Simulation summary

| Formula | Space group | Case | Theory | Remark | Result |
|---|---|---|---|---|---|
| Y2NiPdO6 | P21/c | - | r2SCAN+U shifted to the HSE06 gap | - | direct absorption onset at α = 1 μm⁻¹ 3.11 eV; computed optical absorption onset relative to Eg 0.20 eV; direct absorption onset at α = 10 μm⁻¹ 3.23 eV; α at 589 nm (direct transitions only) 0.00 per μm; theoretical maximum power conversion efficiency of a 0.5 μm thick solar cell from direct absorption 3.2 % |
| monoclinic Bi5Al2O12 | C2/m | - | r2SCAN meta-GGA | - | number of electrons in occupied 6s states per Bi atom 1.6; mean energy of the filled bismuth 6s states measured from the Fermi level -8.52 eV; number of electrons in occupied 6p states per Bi atom 1.3; mean energy of the filled bismuth 6p states measured from the Fermi level -4.25 eV; number of electrons in occupied 3p states per Al atom 0.6; mean energy of the filled aluminum 3p states measured from the Fermi level -4.05 eV |
| tetragonal TaRh2Zn | I4/mmm | - | r2SCAN meta-GGA | metallic, and in good metals electrons carry most of the heat | κe (Wiedemann–Franz, 300 K) 55 W/mK; ratio of bulk modulus to shear modulus 2.53; longitudinal speed of sound 5.30 km s⁻¹; transverse sound velocity 2.70 km s⁻¹; vm 3.02 km s⁻¹; TD 369 K; minimum phonon thermal conductivity 1.0 W/mK |
| orthorhombic Ag2PdCl5 | Cmcm | - | r2SCAN+rVV10 | - | colour parameter L* 59; a* (CIELAB colour) 8; CIELAB b* 9; chroma C* 12 |
| monoclinic Sc3Al2Ge4 | C2/m | - | r2SCAN meta-GGA | - | real part of the dielectric constant at a wavelength of 633 nm 6.5; imaginary relative permittivity (2nk) at 633 nm 25 |
| (NH4)4HgBr6 | P4/mnc | - | r2SCAN+rVV10 | - | modulus of rigidity (G) 10.0 GPa; E-modulus 25.3 GPa; Poisson's coefficient ν 0.26; mass density 3.50 g cm⁻³; modulus of hydrostatic compression 17.6 GPa; universal elastic anisotropy index 0.13 |
| α-CuNb2O6 | - | - | HSE06 hybrid DFT | - | maximum absolute local magnetic moment on Cu (atomic-sphere integration) 0.77 μB |
| Ge2MoF8 | P-1 | - | r2SCAN+U+rVV10 | - | modulus of rigidity (G) 13.1 GPa; E-modulus 33.2 GPa; Poisson's coefficient ν 0.26; mass density 4.19 g cm⁻³; modulus of hydrostatic compression 21.9 GPa; universal elastic anisotropy index 1.5 |
| monoclinic Rh3PtB | C2/m | - | HSE06 hybrid DFT | - | computed band gap 0.00 eV |
| cubic Y2CuIn | Fm-3m | - | r2SCAN meta-GGA | - | number of electrons in occupied 4d states per Y atom 2.1; mean energy of the filled yttrium 4d states measured from the Fermi level -2.01 eV; number of electrons in occupied 3d states per Cu atom 9.7; mean energy of the filled copper 3d states measured from the Fermi level -2.86 eV; number of electrons in occupied 5s states per In atom 1.2; mean energy of the filled indium 5s states measured from the Fermi level -5.99 eV |
| orthorhombic Mg8Pd2Pt | Immm | - | r2SCAN meta-GGA | - | closest Mg–Pd contact distance 2.76 Å; closest Mg–Pt contact distance 2.82 Å |
| cubic ScNiPtAl | F-43m | - | r2SCAN meta-GGA | - | interband imaginary permittivity ε″ at 3 eV 11; interband imaginary permittivity ε″ at 5 eV 11 |
| rhombohedral CmZnPO | R-3m | - | r2SCAN shifted to the HSE06 gap | - | computed optical absorption onset relative to Eg 0.67 eV; direct absorption onset at α = 10 μm⁻¹ 2.96 eV; α at 589 nm (direct transitions only) 0.093 per μm; theoretical maximum power conversion efficiency of a 0.5 μm thick solar cell from direct absorption 11.3 % |
| tetragonal Ta5MnFe4 | P4/mmm | - | r2SCAN meta-GGA | - | interband imaginary permittivity ε″ at 0.5 eV 47; interband imaginary permittivity ε″ at 0.75 eV 25; interband imaginary permittivity ε″ at 1 eV 23; interband imaginary permittivity ε″ at 1.25 eV 28; interband imaginary permittivity ε″ at 1.5 eV 27; interband imaginary permittivity ε″ at 2 eV 28 |
| orthorhombic LiHf(CO3)(PO4) | Pmn2_1 | - | r2SCAN meta-GGA | - | mean Bader atomic volume of lithium 3.7 Å³; mean Bader atomic volume of hafnium 10.2 Å³; mean Bader atomic volume of carbon 3.4 Å³; mean Bader atomic volume of phosphorus 2.7 Å³; mean Bader atomic volume of oxygen 17.9 Å³ |
| Y3MnPt12 | P4/mmm | - | r2SCAN meta-GGA | - | closest Mn–Pt contact distance 2.75 Å; minimum Pt–Pt interatomic distance 2.75 Å; closest Y–Pt contact distance 2.87 Å |
| CsCrGe2Cl8 | P-3 | - | r2SCAN+U+rVV10 | - | effective density of states in the valence band at 300 K 1.8e+20 per cm³; E(VB) − E(VB−1) in the spin channel of the valence-band maximum 0.17 eV; absolute energy difference between the majority- and minority-spin VBMs 0.14 eV |
| hexagonal Sc3AuAl3Ge2 | P-62m | - | r2SCAN meta-GGA | - | resistivity–mean free path product along the worst axis 37.9 ×10⁻¹⁶ Ω m² |
| tetragonal La2MnCuAs2O2 | P-4m2 | - | r2SCAN meta-GGA | - | unscreened Drude plasma energy 2.15 eV; lowest of the three principal unscreened plasma energies 0.71 eV; position of the lowest plasmon resonance 1.09 eV; transparency bandwidth above the plasmon resonance 0.61 eV; solar absorptance of an opaque sample 70 %; T_vis of a 10 nm film 53 % |
| cubic AcAs | Fm-3m | - | r2SCAN+rVV10 shifted to the HSE06 gap | - | n∞ 3.65; high-frequency dielectric constant ε∞ 13.3; refractive index n (λ = 589 nm) 3.14; direct absorption onset at α = 1 μm⁻¹ 0.70 eV; computed optical absorption onset relative to Eg 0.28 eV; direct absorption onset at α = 10 μm⁻¹ 1.00 eV |
| tetragonal MgRuAl | I4mm | - | r2SCAN meta-GGA | - | average Bader charge of Mg 1.56 e; average Bader charge of Ru -2.83 e; average Bader charge of Al 1.27 e |
| monoclinic Ir3S4 | C2/m | 193Ir Mössbauer spectrum | r2SCAN meta-GGA | - | site-averaged isomer shift δIS (rel. to Ir metal) -0.63 mm/s |
| K2UTiN4 | P2/m | - | HSE06 hybrid DFT | - | computed smallest direct band-gap energy Eg,dir 1.95 eV; computed SOC-corrected band gap 1.66 eV; computed spin-orbit-corrected direct band-gap energy 1.94 eV |
| tetragonal LaMg8Ag4 | I4/mmm | - | r2SCAN meta-GGA | - | 450 nm reflectance 58 %; 550 nm reflectance 71 %; 633 nm reflectance 70 %; 650 nm reflectance 70 % |